SCAN+rVV10 gives a neutral Se-on-In antisite in a sheet of InSbSSe2 (35-atom cell, from the pure elements) (remark: doubtful: it includes the strain energy of another functional's geometry) a formation energy of 2.3 eV.